When an O vacancy holding two H (charge +2) in a-In-Zn-O (cation ratio In:Zn = 2:1) is calculated with DFT (r2SCAN) (remark: not checked against measurements; a learned potential made the glass; without the cell's charged background, about 0.2 eV higher per unit of positive charge; with the core hole its sign may differ; some sites include a lasting rearrangement of the glass), the initial-state ΔE_B(O 1s) (mean for non-hydroxyl O within 4 Å of the defect, referenced to the same atoms in the defect-free cell, averaged over 8 sites) is 0.14 eV, the initial-state chemical shift of the O 1s binding energy (average for O up to 4 Å from the defect, OH groups excluded, relative to their own defect-free values, lower end of the range over 8 sites) is 0.04 eV and the initial-state O 1s core-level shift (CLS) in binding energy, averaged over non-OH O within a 4 Å radius of the defect versus the same atoms in the pristine host, highest among 8 defect sites is 0.19 eV. We ran ωB97X-D3(BJ) on the gas-phase ligand exchange NbH3Cp2 + Al(CH3)3 → NbH3(CH3)Cp + Al(CH3)2Cp and found that its length of the reacting Nb–C bond in the first reactant is 2.37 angstrom, its BO_Mayer(Nb–C) of the reacting bond in reactant 1 is 2.02, its Nb Hirshfeld charge (first reactant) is 0.41 e, its r(Al-C) for the reacting bond of reactant 2 is 1.96 angstrom, its Mayer bond index for the Al-C bond that reacts in the second reactant is 1.05 and its Hirshfeld charge on Al in the second reactant is 0.59 e. When the etch step (*N)Si(OH)3 + H2O(g) + H2O(g) → *NH + H2O(g) + Si(OH)4(g) (H2O breaking the last Si-N back bond, with a second H2O as the proton's relay; once the site has reacted with 2 H2O; the site also has a dative bond to *NH2) on β-Si3N4(10-10) with a mixed termination of 4.5 NH2 nm⁻² and 4.5 NH nm⁻² (lateral cell size: 1.32 nm²) is calculated with r2SCAN+rVV10 (remark: this method missed its lab check on barriers; a barrierless path may exist; a higher saddle may lie on the way; a lower path may exist), the activation barrier relative to the adsorbed reactants is 1.16 eV, the relative TS energy (separated reactants = 0) is -0.25 eV, the reverse barrier from an intermediate is 1.90 eV and the largest forward energy span between any two states of the reaction profile, including desorption is 1.91 eV. We ran ωB97M-V/SMD//B3LYP-D4 on the third transition state in the aqueous oxidation of the Si-C bond of Si(OH)F2-CH2SiH3 (a cluster model of SiC or SiCO) by peracetic acid (3 further explicit waters, etchant at 1 mol/L, multistep oxidation; at this point: C-O forms, Si-C breaks and O-O breaks) (remark: probably too high, as this functional overestimates saddles with a long O-O bond) and found that its bond order (Wiberg) of the Si–C linkage to the departing fragment is 0.49, its charge of the central Si in Knizia's intrinsic atomic orbital scheme is 1.88 e and its charge of the departing C atom in the intrinsic atomic orbital basis is -1.00 e. We ran HSE06-D3(BJ)//r2SCAN+rVV10 on the reaction Mg* + 2 F* + 2 SiI4(g) → Mg vacancy + MgI2(g) + 2 SiFI3(g) at a top Mg atom (originally bonded to 5 F) on MgF2(110) (1.58 nm² cell) (remark: r2SCAN+rVV10 missed its lab check on which materials etch) and found that its overall reaction energy per removed atom is 4.44 eV. We ran HSE06-D3(BJ)//r2SCAN+rVV10 on the reaction PH3(g) + CH3* → PH2* + CH4(g) (exchange with a surface group; the molecule's H atom bonds to the surface group's C atom, and the rest of the molecule stays on the surface) at a surface Ga atom at the trench's edge on otherwise clean GaAs(001)-β2(2×4) (a neighbouring As bears H, 2.55 nm² cell) (remark: not checked against measurements) and found that its reaction energy from separated reactants to separated products is -0.30 eV, its energy of the separated products relative to the separated reactants, at the best site found is -0.83 eV, its product-complex energy relative to the separated reactants (products adsorbed, not yet desorbed) is -0.57 eV and its desorption energy E_des (gaseous product) is 0.27 eV. We ran DFT (r2SCAN) on an O atom (bonded to 3 Ga; 3.24 Å from the defect) at an O vacancy with one H 2.1 Å away (charge -1; as H on metal; the missing O was bonded to 3 Ga; the metals nearest to the vacant site are Ga at 1.5 Å, Ga at 1.6 Å, Ga at 2.1 Å, Ga at 3.2 Å and Zn at 3.3 Å) in a-Ga-Zn-O (cation ratio Ga:Zn = 5:1) (remark: such values missed their lab check; a learned potential made the glass; metals trap two of the electrons) and found that its ¹⁷O NMR quadrupolar coupling parameter C_Q is 5.38 MHz and its quadrupole asymmetry parameter η is 0.41. We ran PBEsol ΔSCF on HSE06 geometries on a Zr atom (bonded to 6 O at 1.94 to 2.55 Å; 2.8 Å from the defect's centre; 1.8 Å into the amorphous ZrO2 from the interface) at interstitial H (charge +1; 0.9 Å into the amorphous ZrO2 from the interface) in a stack of a-ZrO2 on a-SiO2 (remark: atoms' shifts narrowly missed their lab check; one small model of the interface; includes a wider rearrangement of the stack) and found that its core-level shift (CLS) of Zr 3d from its mean binding energy inside the pristine (defect-free) amorphous ZrO2 is 0.21 eV, its initial-state contribution to the Zr 3d core-level shift relative to the mean line position inside defect-free amorphous ZrO2 is 0.07 eV and its final-state contribution to the Zr 3d core-level shift relative to the mean line inside defect-free amorphous ZrO2 is 0.14 eV.